DFT results

With DD-PBE0 on HSE06 geometries, we obtain for the vacancy–N complex (Vac_Si–N_C) in 4H-SiC (4H polytype, charge 0, spin 3/2, on the hexagonal site of C and the quasi-cubic site of Si, about Cs symmetry) (remark: a state with opposed spins is lower; not HSE06's ground state) a total spin population on the C atoms of 2.76 electrons, a total spin population on the N atoms of 0.05 electrons and a total spin population on the Si atoms of 0.19 electrons.

With PBEsol on HSE06 geometries, we obtain for substitutional Mg in cubic diamond (C) (charge -1, spin 1/2, about C3v symmetry) (remark: not a gapped ground state in this method) a total spin population on the C atoms of 0.93 electrons and a total spin population on the Mg atoms of 0.07 electrons.

With DD-PBE0 on HSE06 geometries, we obtain for C incorporated on the Si sublattice in quartz (SiO2) [P3221] (charge +1, spin 1/2, about C1 symmetry) a total spin population on the C atoms of 0.00 electrons, a total spin population on the O atoms of 1.00 electrons and a total spin population on the Si atoms of 0.00 electrons.

Calculations on the F–C complex (F_i–C_i) in Si-I (charge 0, spin 1/2, about Cs symmetry) with r2SCAN on HSE06 geometries (remark: sensitive to the k-mesh) yield a total spin population on the C atoms of 0.57 electrons, a total spin population on the F atoms of 0.00 electrons and a total spin population on the Si atoms of 0.43 electrons.